Task: estimate the DD-r²SCAN result for Co_La in hexagonal La₂O₃ (P-3m1, trigonal) (net spin 6 μB at charge +2 and 5 μB at charge +1) (remark: the same atoms are lower as another defect; the spin is unsure; the host itself traps this carrier about as well).
Answer: transition level above valence band (+2/+1) 1.16 eV and transition level below conduction band (+2/+1) 4.87 eV

Q: What does harmonic transition-state theory on r²SCAN+rVV10//rev-vdW-DF2 give for the reaction Si2H6* → SiH3SiH2* + H* on Mo(110) precovered with 6.2 I per nm² (1.12 nm² cell) (remark: the same calculation in rev-vdW-DF2 missed its lab check on clean surfaces' barriers; it may split as it lands; the saddle is mainly another motion than the bond's breaking; may be too fast, as any rise to the separated fragments isn't counted; a reactant or product has no intact minimum)?
A: The log10 of the forward rate constant in s⁻¹ (200 °C) is 10.1, the log10 of the forward rate constant in s⁻¹ (300 °C) is 10.2 and the log10 of the forward rate constant in s⁻¹ (400 °C) is 10.3.